compound; symmetry; case; method; remark; result
an isolated pair of neutral As and Hf atoms; -; lowest electronic state found, relative to the separate atoms; scalar-relativistic MP2; not checked against measurements; "interaction energy (0.6 Å apart) 1489.2 eV; interaction energy (0.7 Å apart) 815.3 eV; interaction energy (0.8 Å apart) 474.6 eV; interaction energy (0.9 Å apart) 290.0 eV"
h-boron nitride; P63/mmc; nitrogen on the boron site next to a hydrogen interstitial defect (N(B)–H(i)), at the measured lattice, charge +1, C3v symmetry, atom: the defect's N, with 1 H and 3 N as neighbours; r2SCAN; -; "single-atom (Einstein) wavenumber (stiffest axis, with all other atoms held) 1083 cm-1; single-atom (Einstein) wavenumber (middle axis, with all other atoms held) 874 cm-1; single-atom (Einstein) wavenumber (softest axis, with all other atoms held) 871 cm-1"
O vacancy plus added H and F near the interface between amorphous Al2O3 and the amorphous InGaZn4O7 beneath it; -; within non-crystalline Al2O3, 0.1 Å from interface no. 1; HISS; "one site in one model; shallow levels aren't counted"; stable charge across the gap of amorphous InGaZn4O7 2 e
tetragonal CuAl2 (copper dialuminide); I4/mcm; C_i–C_i defect pair, theta phase, supercell of 96 atoms when defect-free; r2SCAN; "not checked against measurements; only an order of magnitude, with no vibrational entropy"; "log10 of the equilibrium pairing constant (the pairs' concentration over the product of the lone atoms', all per host atom, in dilute solution at 100 °C) 7.8; log10 of the equilibrium pairing constant (the pairs' concentration over the product of the lone atoms', all per host atom, in dilute solution at 400 °C) 4.6"
BF3(ads) on Ru(0001); -; -; r2SCAN+rVV10//rev-vdW-DF2; the same calculation in rev-vdW-DF2 missed its lab check; "adsorption energy (negative if bound) -0.32 eV; formation energy (against HF(g), BH3(g) and H2(g)) -4.61 eV"
amorphous indium gallium zinc oxide with an atomic ratio of In:Ga:Zn = 3:2:1; -; "O atom (bonded to 3 In; 3.72 Å from the defect) at an O vacancy holding two H (charge 0; as two H on metals; the missing O was bonded to 2 In and 1 Zn; nearest metals In at 2.0 Å, Zn at 2.3 Å, In at 2.4 Å, Ga at 2.8 Å and Ga at 3.4 Å)"; LAK on r2SCAN geometries; "such values missed their lab check; a learned potential made the glass"; quadrupole coupling C_Q of ¹⁷O 4.52 MHz
amorphous InGaZnO4 (cooled at 3 K/ps); -; "Ga atom (bonded to 4 O; 3.66 Å from the defect) at an O vacancy holding one H (charge -1; as H on metal; the missing O was bonded to 2 Ga and 1 Zn; nearest metals Ga at 1.6 Å, Zn at 1.7 Å, Ga at 2.1 Å, Ga at 3.1 Å and Zn at 3.5 Å)"; HSE06 on r2SCAN geometries; "such values missed their lab check; a learned potential made the glass; it may ionize in a larger cell; metals trap two of the electrons, and in HSE06 such forms are almost never as stable as charge +1"; quadrupole coupling C_Q of ⁷¹Ga -20.5 MHz
[Co(H2O)6]^3+ + C2H3O2^- <=> [Co(C2H3O2)(H2O)5]^2+ + H2O (aqueous); -; ligand, in any protonation state: acetate; ωB97M-V/C-PCM//B3LYP-D4 with no outer waters; the same calculation in ωB97M-V/SMD missed its lab check; log10 of the binding constant at 25 °C 28.6
surface reaction CH3CH2OH_ads → CH2CH2OH_ads + H_ads on single-crystal Ni(111); -; -; harmonic transition-state theory on r2SCAN+rVV10//rev-vdW-DF2; the same calculation in rev-vdW-DF2 missed its lab check on barriers; "log10 of the forward rate constant in s⁻¹ (200 °C) 5.0; log10 of the forward rate constant in s⁻¹ (300 °C) 6.2; log10 of the forward rate constant in s⁻¹ (400 °C) 7.0; log10 of the backward rate constant in s⁻¹ (300 °C, per site at unit coverages) 7.2; log10 of the reaction probability per collision from the gas (300 °C) -3.2"
CH3N(CH3)CH2CHN(CH3)CH3(ads) on Co(0001); -; -; optB88-vdW//rev-vdW-DF2; the same calculation in rev-vdW-DF2 missed its lab check; formation energy (against CH4(g), NH3(g) and H2(g)) 4.52 eV
anion dissociation (SF5⁻ → SF4 + F⁻, gas phase); -; -; ωB97M-V//ωB97X-D3(BJ); not checked against measurements; dissociation energy at 0 K 2.37 eV
gas-phase dissociative electron attachment e⁻ + W(CO)(NH3) → W(NH3)⁻ (as loosely held pieces) + CO; -; -; CCSD(T)//ωB97X-D3(BJ); not checked against measurements; thermochemical threshold energy at 0 K 1.13 eV
diamond cubic silicon; -; germanium on a lattice site next to zinc on a lattice site (GeSi–ZnSi), charge -1, spin 1/2, about Cs symmetry, nucleus: Si with 4 Si at 2.36 Å, 3.81 Å from the atom with the most spin, mean of 2 alike; r2SCAN on HSE06 geometries; sensitive to the k-mesh; net spin on the atom (in its Voronoi cell) 0.033 electrons
rutile-phase TiO2 containing 1 Al and 1 Ta in place of Ti atoms per 8 formula units; -; most stable configuration found, (001)-oriented film, +2% in-plane biaxial strain, Cm symmetry, axes of the ideal rutile cell, a ≤ b; LDA; not checked against measurements; "lattice constant a 4.642 Å; lattice constant b 4.642 Å; lattice constant c 2.895 Å; volume per formula unit 31.19 Å³; largest deviation of a cell angle from 90° 0.3 degrees"
the aqueous cleavage of the Si-N bond of Si(NH2)3-N(SiH3)2 (a cluster model of silicon nitride) by water (helped by HF); -; 3 further explicit waters, etchant at 1 mol/L, associative path; PBE0-D3(BJ)/SMD//B3LYP-D4; this method missed its lab check; "Gibbs energy of the sixth intermediate relative to the separated reactants (adduct, 25 °C) -6.3 kJ/mol; Gibbs energy of the seventh transition state relative to the separated reactants (Si-N breaks, 25 °C) 1.9 kJ/mol; Gibbs energy of the product complex relative to the separated reactants (25 °C) -76.6 kJ/mol"
monoclinic gallium oxide; -; copper at the gallium position (CuGa), Ga site surrounded by 6 O atoms averaging 2.00 Å away, m_tot(q = 0) = 2 μB, m_tot(q = -1) = 1 μB; HISS; "the host also self-traps holes; such values missed their lab check"; emission width at 0 K (hole capture at charge -1) 0.54 eV
wurtzite Al0.67Sc0.33N(0001) thin-film capacitor with its top and bottom Pt(111) electrodes shorted together; -; 8 cation planes thick, ordered alloy with zigzag chains of the rarer cation, fcc Pt strained to fit the film, abrupt single-domain model, with 2/3 N added for each outermost cation at its top interface; PBEsol on r2SCAN+rVV10 geometries; "not checked against measurements; an electrode reconstructed; such voltages were far off in lab checks, mostly with the wrong sign"; built-in voltage (top electron barrier minus bottom, at zero displacement field) 0.28 V
zinc-blende SiGe; F-43m; interstitial Fe, an ordered alloy, net spin 3 μB at charge +1 and 2 μB at charge 0; r2SCAN; such values missed their lab check; "relaxation energy (charge +1, from the geometry of charge 0) 0.09 eV; Huang Rhys factor (charge +1, from the geometry of charge 0) 5.0; effective phonon energy (charge +1, along the +1/0 configuration coordinate) 18 meV; relaxation energy (charge 0, from the geometry of charge +1) 0.10 eV; Huang Rhys factor (charge 0, from the geometry of charge +1) 5.0; effective phonon energy (charge 0, along the +1/0 configuration coordinate) 19 meV"
Cu2O(100) surface bearing 5.6 bridging OH groups per nm², representing the native oxide of copper; -; reaction Mo(CO)6 → Mo(CO)5* + CO, in-plane cell area 1.43 nm²; rev-vdW-DF2//r2SCAN+rVV10; r2SCAN+rVV10 missed its lab check on barriers; "activation barrier (from the adsorbed state) 1.09 eV; transition-state energy (relative to the separated reactants) 0.70 eV"
m-hafnium oxide; -; O vacancy, three-coordinate oxygen site, charge state 0, defect density 1 × 10^20 cm^-3, orientationally averaged; r2SCAN + T-matrix and Boltzmann transport; "this method missed its lab check; the host's anharmonic force constants fit less well than usual; a lower structure may have been missed; this charge state may not be the stable one"; "lattice thermal conductivity at 200 K 17.5 W/(m K); lattice thermal conductivity at 400 K 8.67 W/(m K); lattice thermal conductivity at 600 K 5.96 W/(m K)"
the reaction SiH2F* → SiH2* + F* on Si-terminated MnP-type RhSi(011) (axes b < a < c); -; -; rev-vdW-DF2; -; "F-Si distance in the transition state (breaking bond) 2.02 Å; magnitude of the transition state's imaginary frequency (rigid slab) 106 cm-1; net Bader charge on the adsorbate in the transition state -0.16 e; zero-point correction to the forward barrier -0.02 eV"
the gas-phase dissociative electron attachment e⁻ + BMe3(OH2) → BMe2(OH2)⁻ (as loosely held pieces) + CH3; -; -; PBE0-D3(BJ)//ωB97X-D3(BJ); not checked against measurements; thermochemical threshold energy at 0 K 3.74 eV
dissociative ionization of gaseous CdO by electron impact to give Cd + O⁺ + 2 e⁻; -; -; B2GP-PLYP-D3(BJ)//ωB97X-D3(BJ); "not checked against measurements; the neutral has a lower form"; thermochemical threshold energy at 0 K 14.28 eV
hydroxylated α-Al2O3(0001), with 15.3 bridging OH per nm²; -; "C atom (in C8H8O2Ru; bonded to O and Ru; one of 2 alike) of the adsorbed product of the step Ru(chd)(CO)3 → Ru(chd)(CO)2* + CO (chd = 1,3-cyclohexadiene), coverage 0.73 per nm²"; r2SCAN ΔSCF on r2SCAN+rVV10 geometries; "not checked against measurements; the product may have lower forms"; "core-level C 1s binding-energy shift (relative to C bonded to O and Ru in gaseous Ru(chd)(CO)3) -1.95 eV; initial-state part of the C 1s shift (relative to C bonded to O and Ru in gaseous Ru(chd)(CO)3) -1.09 eV; final-state (screening) part of the C 1s shift (relative to C bonded to O and Ru in gaseous Ru(chd)(CO)3) -0.86 eV"
Si–O bond breaking by H3PO4(aq) in the oxide of SiGe modeled as a Si(OH)3-OGe(OH)3 cluster; -; explicit solvation by 3 further H2O, 1 mol dm⁻³ etchant, by an associative mechanism; ωB97M-V/C-PCM//B3LYP-D4; "this method missed its lab check; the change with temperature is unreliable"; "log10 of the Eyring rate per bond in s⁻¹ (80 °C, 1 mol/L of etchant) 0.8; log10 of the Eyring rate per bond in s⁻¹ (160 °C, 1 mol/L of etchant) 0.7"
gaseous MoCl2(CO)2; -; name: dicarbonyldichloromolybdenum; binary-encounter-Bethe (BEB) theory on Hartree-Fock orbitals with an ωB97M-V threshold; "not checked against measurements; Hartree-Fock's electronic state may differ from DFT's"; "total electron-impact ionization cross section at 70 eV 15.3 Å²; total electron-impact ionization cross section at 100 eV 15.2 Å²; total electron-impact ionization cross section at 200 eV 12.4 Å²; total electron-impact ionization cross section at 500 eV 7.44 Å²; total electron-impact ionization cross section at 1000 eV 4.56 Å²"
electron-impact cracking of GaCl2(OSiH3) gas to GaCl(OSiH3)⁺ + Cl + 2e⁻; -; -; PBE0-D3(BJ)//ωB97X-D3(BJ); not checked against measurements; thermochemical threshold energy at 0 K 11.98 eV
[In(C6H6NO6)(H2O)3] in aqueous solution; -; "capped octahedral, singlet, ligand bound by 1 amine N and 3 carboxyl O; ligand, in any protonation state: nitrilotriacetate"; B3LYP-D4/C-PCM with 12 explicit outer waters; -; "mean bond length from In to the ligand's carboxyl O 2.197 Å; mean bond length from In to the ligand's amine N 2.447 Å; mean bond length from In to water 2.269 Å; number of hydrogen bonds donated to the outer waters 6; number of hydrogen bonds accepted from the outer waters 7"
AlH3(N(CH3)3) adsorbed on Al/Ni-terminated NiAl(110); -; -; r2SCAN+rVV10//rev-vdW-DF2; the same calculation in rev-vdW-DF2 missed its lab check on binding energies; "harmonic free energy of adsorption at 10 Pa (200 °C) -1.04 eV; harmonic free energy of adsorption at 10 Pa (300 °C) -0.78 eV; harmonic free energy of adsorption at 10 Pa (400 °C) -0.52 eV"
amorphous indium gallium zinc oxide with an atomic ratio of In:Ga:Zn = 4:2:3; -; "Ga atom (bonded to 4 O; 3.98 Å from the defect) at interstitial H (charge +1; as a hydroxyl; nearest metals Zn at 2.5 Å, Zn at 2.5 Å, In at 2.5 Å, Ga at 2.8 Å and Ga at 2.8 Å)"; LAK on r2SCAN geometries; "such values missed their lab check; a learned potential made the glass"; quadrupole coupling C_Q of ⁷¹Ga 16.3 MHz
(100) 180° DW in polar Pca21-phase ZrO2; -; under a biaxial strain of -2% in the two directions perpendicular to the polar axis, with the tetragonal pattern kept and the polar layers in register; LDA on r2SCAN+rVV10 geometries; not checked against measurements; "wall energy 224.9 mJ/m²; barrier for the whole wall to move one step (with oxygen staying in its cation tetrahedron) 48.5 mJ/m²"
pristine TiN(100); -; ordered monolayer of the phosphonic acid C10H6F17O3P (R-PO(OH)2 → RPO3* + H2, R = 1H,1H,2H,2H-perfluorodecyl), molecular coverage 2.8 nm⁻², 1 per periodic cell; BEEF-vdW on rev-vdW-DF2 geometries; not checked against measurements; "reaction energy per molecule (from the uncoated surface and the gas, negative if favourable) -3.73 eV; work function of the uncoated surface 3.15 eV"